{"compound": "gaseous Pt(OH)(hfac)", "system": "name: (hexafluoroacetylacetonato)(hydroxo)platinum", "method": "ωB97X-D3(BJ)", "shortest Pt-O distance (center to ligand) [Å]": 1.903, "longest Pt-O distance (center to ligand) [Å]": 2.030, "smallest O-Pt-O angle [degrees]": 91, "largest O-Pt-O angle [degrees]": 165}
{"compound": "GeSe2 (amorphous)", "system": "one HCl molecule, at one cell's bottleneck, centred 1.99 Å from the nearest atom of the undisturbed glass, closest contact H to Se 2.02 Å", "method": "r2SCAN+rVV10", "remark": "not checked against measurements; a learned potential made the glass; a lower path may be missing", "barrier to permeation (highest point of the easiest path through the glass, relative to the free gas) [eV]": 0.51, "barrier to diffusion (highest point of the easiest path through the glass, relative to the lowest site) [eV]": 0.88, "zero-point correction to the barrier to permeation [eV]": 0.03}
{"compound": "monoclinic ZrO2", "system": "F_O-Mg_Zr pair, charge 0, spin 1/2, on the O site with 3 Zr at a mean 2.09 Å, about C1 symmetry, nucleus: O with 3 Zr at 2.03 to 2.18 Å, 2.91 Å from the atom with the most spin", "method": "r2SCAN on HSE06 geometries", "remark": "this charge is never the stable one; in a test radical the isotropic part was over 25% off the all-electron value", "isotropic ¹⁷O hyperfine coupling a [MHz]": -5.89, "axial ¹⁷O hyperfine coupling b (A∥ = a + 2b) [MHz]": -6.10}
{"compound": "H⁺ release from aqueous [Sr(C2H7O7P2)(H2O)6]⁺ with elimination of H2O to form dissolved [Sr(C2H6O7P2)(H2O)5]", "system": "ligand, in any protonation state: 1-hydroxyethane-1,1-diphosphonate", "method": "PBE0-D3(BJ)/SMD//B3LYP-D4 with 12 explicit outer waters", "remark": "the same calculation in ωB97M-V/SMD missed its lab check; the method's mean absolute error on like measurements is 2.2 log units", "pKa at 25 °C": 1.0}